[HSE] Cs2TeO2F4 (space group C2/m), (010) surface, 12.5 Å film: E_surf = 0.2 J m-2
[r²SCAN] NbNi8 (space group I4/mmm), (100) surface, 11.2 Å film (remark: doubtful): E_surf = 2.5 J m-2
[SevenNet-l3i5 (machine-learned potential)] SrIrNiSb2 (space group P4/nmm), (100) surface, 9.1 Å film: E_surf = 0.5 J m-2
[MACE-MPA-0 (machine-learned potential)] (010)-oriented TiAlV₂C₄ surface (space group No. 12), 7.4 Å film: E_surf = 2.3 J m-2
[r²SCAN] NaRhSe2 (space group R-3m), (11-20) surface, 7.6 Å film: E_surf = 0.9 J m-2
[MEAM (force field)] Mn2Fe (space group C2/c), (001) surface, 9.8 Å film: E_surf = 1.6 J m-2
[HSE] (010)-oriented InGaS₂ surface (space group No. 11), 11.0 Å film: E_surf = 0.2 J m-2
[rev-vdW-DF2] (010)-oriented Ag₂CdSiS₃Te surface (space group No. 8), 15.7 Å film (remark: doubtful: it includes the strain energy of another functional's geometry): E_surf = 0.4 J m-2
[SOGGA] (001)-oriented FeCo₂ surface (space group No. 12), 15.8 Å film (remark: doubtful: it includes the strain energy of another functional's geometry): E_surf = 3.2 J m-2
[GGA-PBEsol] Mg2AuSn (space group P4/mmm), (110) surface, 13.8 Å film: E_surf = 0.8 J m-2
[PET-OMat-S (machine-learned potential)] (001)-oriented NbNiSi surface (space group No. 62), 10.5 Å film: E_surf = 2.5 J m-2
[GGA-PBEsol] (101)-oriented Y₄ScAg₅ surface (space group No. 123), 10.3 Å film: E_surf = 1.4 J m-2
[optPBE-vdW] Ti4N3 (space group R-3m), (11-20) surface, 7.4 Å film (remark: doubtful: it includes the strain energy of another functional's geometry): E_surf = 2.7 J m-2
[PET-OMat-S (machine-learned potential)] LaVO3 (space group Pnma), (100) surface, 5.5 Å film (remark: not the ground state): E_surf = 1.1 J m-2
[HSE] (010)-oriented Sc₆IrAg₅ surface (space group No. 65), 7.1 Å film (remark: doubtful: it includes the strain energy of another functional's geometry): E_surf = 1.2 J m-2
[HSE] (100)-oriented TiMn₂Ga₅ surface (space group No. 139), 3.8 Å film (remark: doubtful: it includes the strain energy of another functional's geometry): E_surf = 1.2 J m-2
[r²SCAN+rVV10] (100)-oriented Zr₂Co₂Au surface (space group No. 127), 6.9 Å film (remark: doubtful: it includes the strain energy of another functional's geometry): E_surf = 2.3 J m-2
[PET-OMat-S (machine-learned potential)] ScAlGe (space group Cmcm), (100) surface, 7.9 Å film: E_surf = 1.2 J m-2
[HSEsol+SOC] (110)-oriented HfZrMoZn surface (space group No. 216), 9.3 Å film (remark: doubtful: it includes the strain energy of another functional's geometry): E_surf = 2.1 J m-2
[HSEsol] (001)-oriented V₂Al₃ surface (space group No. 213), 10.0 Å film (remark: doubtful: it includes the strain energy of another functional's geometry): E_surf = 1.9 J m-2
[r²SCAN-L] Au2In (space group Cmc21), (100) surface, 8.8 Å film (remark: doubtful: it includes the strain energy of another functional's geometry): E_surf = 0.5 J m-2
[HSE] (010)-oriented Fe₄Co₃PtNi₂ surface (space group No. 38), 7.2 Å film (remark: doubtful: it includes the strain energy of another functional's geometry): E_surf = 1.9 J m-2
[GGA-PBEsol] (112̄0)-oriented NiCu₃Al₃ surface (space group No. 160), 6.7 Å film: E_surf = 1.5 J m-2
[r²SCAN+SOC] Sr3Mg2 (space group P4/mmm), (110) surface, 11.8 Å film: E_surf = 0.5 J m-2
[WC] (100)-oriented Sc₂InN₃ surface (space group No. 129), 9.6 Å film (remark: doubtful: it includes the strain energy of another functional's geometry): E_surf = 2.3 J m-2
[HSE] (100)-oriented Ag₂AuVS₄ surface (space group No. 121), 5.5 Å film (remark: doubtful: it includes the strain energy of another functional's geometry): E_surf = 0.1 J m-2
[HSE] Hf2ZnN (space group R-3m), (11-20) surface, 4.8 Å film (remark: doubtful: it includes the strain energy of another functional's geometry): E_surf = 2.1 J m-2
[PET-OMat-S (machine-learned potential)] (100)-oriented W₂NiP₃ surface (space group No. 12), 6.1 Å film: E_surf = 2.1 J m-2
[GGA-PBEsol] Ca2IrZn6 (space group P-3m1), (0001) surface, 11.9 Å film: E_surf = 1.0 J m-2
[WC] SnSSe (space group F-43m), (110) surface, 9.4 Å film (remark: doubtful: it includes the strain energy of another functional's geometry): E_surf = 0.5 J m-2
[MS-PBEl] Ag3Ga2 (space group R-3), (10-11) surface, 12.0 Å film (remark: doubtful: it includes the strain energy of another functional's geometry): E_surf = 0.5 J m-2
[optB88-vdW] (101)-oriented SrRuGa surface (space group No. 129), 3.8 Å film (remark: doubtful: it includes the strain energy of another functional's geometry): E_surf = 1.0 J m-2